tetragonal LiCuIn<sub>2</sub>S<sub>4</sub> (I-4, No. 82); r2SCAN+rVV10; magnetization M: 0.00 μB/atom
trigonal Sr<sub>2</sub>(CN<sub>2</sub>)F<sub>2</sub> (P-3m1, No. 164); r2SCAN; magnetization M: 0.00 μB/atom
Ba2GeTe2Se2 (P21/m); r2SCAN+rVV10; magnetization M: 0.00 μB/atom
hexagonal YGaO<sub>3</sub> (P6<sub>3</sub>cm, No. 185); r2SCAN; magnetization M: 0.00 μB/atom
tetragonal CaCu<sub>2</sub>P<sub>2</sub> (I4/mmm, No. 139); r2SCAN; magnetization M: 0.00 μB/atom
rhombohedral Cd<sub>5</sub>SeS<sub>4</sub> (R3m, No. 160); HSE06+D3; magnetization M: 0.00 μB/atom
LaCr2Si2C (P4/mmm); r2SCAN; magnetization M: 0.00 μB/atom
monoclinic Sn<sub>5</sub>Se<sub>6</sub> (C2/m, No. 12); r2SCAN+rVV10; magnetization M: 0.00 μB/atom
monoclinic Co<sub>3</sub>(C<sub>2</sub>O<sub>4</sub>)(SeO<sub>3</sub>)<sub>2</sub> (C2/m, No. 12); r2SCAN+U; magnetization M: 0.00 μB/atom
Mg4TeSe2S (I-42m); r2SCAN; magnetization M: 0.00 μB/atom
monoclinic SrAlSiN<sub>3</sub> (Cc, No. 9); r2SCAN; magnetization M: 0.00 μB/atom
trigonal ScHf<sub>3</sub>N<sub>2</sub> (P-3m1, No. 164); r2SCAN; magnetization M: 0.00 μB/atom